O7 Sn2 Sr3 (Cmcm), point defect Ag_Sr (8-fold site), on 1 of 6 sublattice sites | MACE-MPA-0+D3(BJ) (machine-learned potential) | substitution energy 6.77 eV
Ag1 Au2 Pd5 (Pbam), point defect Cu_Ag, on 1 of 4 sublattice sites | r²SCAN | substitution energy 0.01 eV
ordered Sn0.125Ge0.875 (R3), point defect In_Ge (site 1 of 3), on 1 of 28 sublattice sites | r2SCAN+SOC (remark: doubtful: it includes the strain energy of another functional's geometry) | substitution energy 0.25 eV
Sb4S3SeTe2 (Cm), Si substituting for Sb (next to 6 Te), 1 in 12 | PET-MAD-S 1.6 (machine-learned potential) (remark: doubtful: it includes the strain energy of another functional's geometry) | substitution energy 0.60 eV
In1 Ni2 O4 (I41/amd), point defect H_O, on 1 of 16 sublattice sites | GGA-PBEsol | substitution energy 2.55 eV
Ba1 Rh4 Si4 (I4/m), point defect As_Si, on 1 of 12 sublattice sites | r²SCAN | substitution energy 0.64 eV
Ca2FeN2 (C2/m), S substituting for N (next to 2 Fe), 1 in 12 | GGA-PBEsol (remark: not the ground state) | substitution energy -0.31 eV
CrB-type ZrSi, point defect Hf_Zr, on 1 of 12 sublattice sites | rev-vdW-DF2 (remark: doubtful: it includes the strain energy of another functional's geometry) | substitution energy 0.27 eV
α-PbO2-type SnO2, point defect Cu_Sn, on 1 of 16 sublattice sites | r2SCAN+rVV10 (remark: doubtful: it includes the strain energy of another functional's geometry) | substitution energy 6.30 eV
Pt7Cu (Fm-3m), Mg substituting for Cu, 1 in 4 | r2SCAN+rVV10+SOC (remark: doubtful: it includes the strain energy of another functional's geometry) | substitution energy -2.06 eV
Cu3 In1 Sn4 Sr2 (P-4m2), point defect Zn_Cu (5-fold site), on 1 of 12 sublattice sites | PBEsol+D3(BJ) (remark: doubtful: it includes the strain energy of another functional's geometry) | substitution energy -0.01 eV
O8 Sr1 Ti4 (R-3m), point defect Zr_Ti (site 1 of 2), on 1 of 8 sublattice sites | r2SCAN+rVV10 | substitution energy -0.19 eV
Al2 Se4 Zn1 (I41/amd), point defect Te_Se, on 1 of 32 sublattice sites | r²SCAN (remark: doubtful: it includes the strain energy of another functional's geometry) | substitution energy 1.06 eV
Pb5SnS5Se (P3m1), Te substituting for Se, 1 in 4 | LDA | substitution energy 0.50 eV
L21 NbCo2Al, point defect Ge_Al, on 1 of 8 sublattice sites | GGA-PBEsol | substitution energy 0.57 eV
CoPtSe4, Al substituting for Co in a sheet, 1 in 6 | BEEF-vdW (remark: doubtful: it includes the strain energy of another functional's geometry) | substitution energy -1.28 eV
orthorhombic GeSe, point defect Sn_Se, on 1 of 16 sublattice sites | PET-OMat-S (machine-learned potential) (remark: doubtful: it includes the strain energy of another functional's geometry) | substitution energy 1.87 eV
Be2 Cu1 Ga1 Te4 (I-42m), point defect Sb_Te, on 1 of 16 sublattice sites | HSE06 (remark: doubtful: it includes the strain energy of another functional's geometry) | substitution energy 1.51 eV
La10 O3 Sn4 (I4/mmm), point defect Al_Sn (9-fold site), on 1 of 8 sublattice sites | LDA (remark: doubtful: it includes the strain energy of another functional's geometry) | substitution energy 1.35 eV
As1 Pd1 Zr1 (P31m), point defect Nb_Zr, on 1 of 9 sublattice sites | HSE06 | substitution energy 1.45 eV
Co1 Ge1 O6 Tl2 (R3), point defect Si_Tl (site 2 of 2), on 1 of 8 sublattice sites | GGA-PBEsol | substitution energy -4.18 eV
ordered Sr0.7Ca0.3 (P-1), point defect Ba_Sr (site 2 of 4), on 1 of 21 sublattice sites | r²SCAN | substitution energy 0.06 eV
SrNi2Ge (P63/mmc), Cu substituting for Ni, 1 in 16 | LDA (remark: doubtful: it includes the strain energy of another functional's geometry) | substitution energy 0.30 eV
Be1 Mg1 P4 Si2 (I-4), point defect Pb_Si (site 2 of 2), on 1 of 10 sublattice sites | GGA-PBEsol | substitution energy 1.30 eV